Y on Mo's site in 3R-MoS2 (R3m) (with the pure elements as reservoirs) was studied in rev-vdW-DF2 with HSE06 band edges (remark: not checked against measurements), where its formation energy with the Fermi level at midgap equals 0.36 eV and its lowest-formation-energy charge state at midgap equals -1 e.

Within PBEsol ΔSCF on r2SCAN+rVV10 geometries, a Hf atom (bonded to 2 Cl and 10 C) of intact adsorbed HfCp2Cl2 on bare Cu(111) (coverage 1.14 per nm²) (remark: not checked against measurements; a charge-transfer final state, so the main line may lie higher; less sure for a transition metal in a compound) is found to have a core-level Hf 4f7/2 binding-energy shift (relative to Hf bonded to 2 Cl and 10 C in gaseous HfCp2Cl2, after adding the adsorbate-free surface's work function) of -0.99 eV.

gaseous Rh(CO)(NH3) (name: ammine(carbonyl)rhodium) was studied in ωB97M-V//ωB97X-D3(BJ), where its Rh 4d component of the MO hosting the attached electron after geometry relaxation of the anion equals 99 % and its root-mean-square (RMS) radius of the orbital occupied by the extra electron in the geometry-optimized anion equals 1.1 Å.

Within transition-state theory on optB88-vdW//r2SCAN+rVV10, the reaction [C5H7O2]* + Ru(EtCp)2 → EtCp* + [C5H7O2]Ru(EtCp) (Ru(EtCp)2 = bis(ethylcyclopentadienyl)ruthenium) at a full inhibitor layer of acetylacetone (enol) (bound by Hacac + NH2* → C5H7O2* + NH3; 3.4 per nm²), less one molecule per cell, on amorphous Si$_{3}$N$_{4}$ with 4.3 NH$_{2}$ and 4.3 NH per 100 Å² of surface (1.16 nm² periodic slab, gas held at 10 Pa) (remark: not checked against measurements; from a constrained structure, not a true saddle; its edge-sharing tetrahedra may be unusually reactive; one patch of a glass that a learned potential made; the final products' energy is unknown; the slab has a lower form; with estimated vibrations) is found to have a log10(r$_{net}$ / s⁻¹) per site at 150 °C, competing reactions neglected of -65.2, a log10(r$_{net}$ / s⁻¹) per site at 250 °C, competing reactions neglected of -53.1 and a log10(r$_{net}$ / s⁻¹) per site at 350 °C, competing reactions neglected of -44.8.

the O-covered (10.7 atoms/nm²), Al/Ni-terminated NiAl(110) surface with one C adatom added (simulation cell of 0.94 nm² in the surface plane) was studied in optB88-vdW//rev-vdW-DF2 (remark: the same calculation in rev-vdW-DF2 missed its lab check on clean surfaces; the surface itself rearranges), where its E$_{form}$ using CH$_{4}$ gas and H$_{2}$ gas as references equals 2.08 eV and its change in adsorption energy relative to the clean surface (positive = weaker binding) equals 0.08 eV.

Within LC-ωPBE-D3(BJ)/SMD//B3LYP-D4 with no outer waters, the binding of NO$_{3}$⁻ to [Ni(NO$_{3}$)(H$_{2}$O)$_{5}$]⁺ in water to form [Ni(NO$_{3}$)$_{2}$(H$_{2}$O)$_{4}$] and H$_{2}$O (ligand, in any protonation state: nitrate) (remark: the same calculation in ωB97M-V/SMD missed its lab check; the method's mean absolute error on like measurements is 8.8 log units) is found to have a log stability constant (log₁₀ K) at 25 °C of -0.3.

Within rev-vdW-DF2, Al(N(CH3)2)2Cl adsorbed on Al/Co-terminated CoAl(110) (remark: this method missed its lab check on binding energies) is found to have an adsorption Gibbs free energy ΔG$_{ads}$(T, p) at T = 200 °C and p = 10 Pa, harmonic approximation of -1.05 eV, an adsorption Gibbs free energy ΔG$_{ads}$(T, p) at T = 300 °C and p = 10 Pa, harmonic approximation of -0.74 eV and an adsorption Gibbs free energy ΔG$_{ads}$(T, p) at T = 400 °C and p = 10 Pa, harmonic approximation of -0.43 eV.

e + YBr$_{2}$(NH$_{2}$) → NH$_{2}$ + YBr$_{2}$+ + 2e (dissociative ionization, gas phase) was studied in CCSD(T)//ωB97X-D3(BJ) (remark: not checked against measurements), where its thermochemical onset at 0 K equals 10.99 eV.

the gas-phase reaction WOCl4(py) → WOCl4 + pyridine (py: pyridine) was studied in r2SCAN-D4//PBE0-D3(BJ) (remark: this method missed its lab check), where its BDE_298 equals 91.0 kJ mol⁻¹.

Within RPBE, a-HfO$_{2}$/a-SiO$_{2}$ interface with a nearby oxygen vacancy (2.0 Å into the amorphous HfO2 from interface 1, total charge 0, reaction: among the atoms of the O vacancy + H2, a step that breaks Hf-H, Hf-O, Hf-H, Hf-O, Hf-O and Hf-H and forms Hf-O, Hf-H, Hf-O, Hf-O, Hf-O, Hf-O, Hf-H, Hf-H and O-Si) (remark: one path at one site in one model; a more direct path may be much lower; may include a change elsewhere in the stack; a doubtful saddle; no saddle lies above both ends; not checked against measurements) is found to have an energy at the top of the minimum-energy path relative to the unreacted neutral site and isolated H$_{2}$ of 0.62 eV.

Within r²SCAN, an In atom (bonded to 5 O; 3.91 Å from the defect) at interstitial H (charge -1; as a hydroxyl; nearest metals Zn at 2.1 Å, Zn at 2.3 Å, Ga at 2.3 Å, In at 2.7 Å and In at 3.0 Å) in amorphous phase of In-Ga-Zn-O with 2:1:1 cation stoichiometry (remark: not checked against measurements; a learned potential made the glass; it may ionize in a larger cell; metals trap two of the electrons, and in HSE06 such forms are almost never as stable as charge +1; without the cell's charged background, about 0.2 eV higher per unit of positive charge; with the core hole its sign may differ) is found to have an initial-state indium 1s core-electron binding energy minus its mean value in the film without defects of 0.43 eV and a ΔE$_{B}$(In 1s, initial state) with respect to the same site in the defect-free cell of 0.00 eV.

An O atom (bonded to 2 In and 1 Ga; to 2 In and 2 Ga without the defect; 3.12 Å from the defect) at interstitial H (charge -1; as H on metal; nearest metals Ga at 1.7 Å, In at 2.0 Å, In at 2.7 Å, Ga at 3.0 Å and In at 3.6 Å) in amorphous ternary oxide containing indium and gallium in a mole ratio of 1 to 1 was studied in LAK on r2SCAN geometries (remark: such values missed their lab check; a learned potential made the glass; usually not the lowest form at this charge), where its C_Q (e²qQ/h) of ¹⁷O equals 4.85 MHz.

Within r2SCAN-D4//ωB97X-D3(BJ), the gas-phase dissociative electron attachment e⁻ + Nb(NtBu)Br3 → Nb(NtBu)Br2⁻ + Br (remark: not checked against measurements) is found to have a thermochemical onset at 0 K of 2.32 eV.

Within rev-vdW-DF2//r2SCAN+rVV10, the reaction [C2H5O]* + Hf(OtBu)4 → OtBu* + [C2H5O]Hf(OtBu)3 (Hf(OtBu)4 = tetrakis(tert-butoxo)hafnium) at a full inhibitor layer of ethanol (bound by EtOH → C2H5O* + ½ H2; 5.7 per nm²), less one molecule per cell, on bare Ru(0001) slab (lateral cell area: 1.57 nm²) (remark: not checked against measurements) is found to have an E(adsorbed products) − E(separated reactants) of 0.50 eV.

Within DD-RSH-CAM, a Ni interstitial in boron nitride (F-43m) (remark: this charge state isn't settled) is found to have a Ni–B nearest-neighbour bond length for charge +2 of 1.80 Å, a Ni–N nearest-neighbour bond length for charge 0 of 1.69 Å and a Ni–N nearest-neighbour bond length for charge -2 of 1.68 Å.

one fluorine atom introduced into the amorphous WN structure (averaged over structural models) was studied in r2SCAN on a learned potential's geometries (remark: a learned potential made the glass), where its mean hop length along the easiest endless path equals 1.3 Å.